Calculated properties

PBEsol run on wolframite-type GaTaO4 (P2/c), +1% biaxial strain in the (010) plane finished: computed smallest direct gap = 3.620 eV
HSE06 run on Cr₇Sn (No. 200), on the lattice of Cr7Ge finished: computed band gap = 0.00 eV
PBEsol run on Fe₃Ir₂Ni₅ (No. 156) finished: density of states within about 0.2 eV of the Fermi level = 1.336 states/eV per atom, spin polarisation near the Fermi level = -15.74 %, largest spin moment on one atom = 2.532 μB
HSE06 run on NbS (No. 187), +1.5% uniaxial strain along [1-100] finished: density of states within about 0.2 eV of the Fermi level = 0.513 states/eV per atom, mean Fermi velocity = 6.768 10⁵ m/s, energy relative to the unstrained cell = 2.491 meV/atom, uniaxial stress, positive in tension = 3.527 GPa
GW (G0W0@PBE) run on TiSSe (No. 24) finished: computed smallest direct gap = 2.633 eV
HSE06 run on Na6PNbS8 (P-4m2) finished: formation energy = -1.08 eV/atom
HSE06 run on Ca₂Ga₂O₅ (No. 46), +2% biaxial strain in the (001) plane finished: computed band gap = 3.57 eV
HSE06+BSE run on rhombohedral perovskite LaAlO₃, +4.5% shear strain between [0001] and [11-20] finished: reflectance at 589 nm = 13.43 %, refractive index at 589 nm = 2.157 [measured: unstrained LaAlO3 (R-3c): refractive index 2 (single crystal, at 611 nm)]
vdW-DF-C09 run on NaTaO₂ (No. 194) finished: electron effective mass = 2.32 m_e
PBEsol run on RhFe₃ (No. 59) (remark: doubtful) finished: formation energy = 0.01 eV/atom
r2SCAN run on La3AlO6 (R-3), at 9 GPa finished: hole mass (harmonic mean over directions) = 1.319 m_e
SCAN run on AgNaIn2S4 (I-42m) finished: electron effective mass = 0.20 m_e